{"formula": "CrSBr", "sg": "Pmmn, #59", "case": "sheet, 1 layer", "xc": "HSE03", "electron affinity [eV]": 5.08}
{"formula": "Ta2AsP", "sg": "Imm2", "case": "(010) surface, 3.4 Å film", "xc": "LDA", "electron affinity [eV]": 5.04}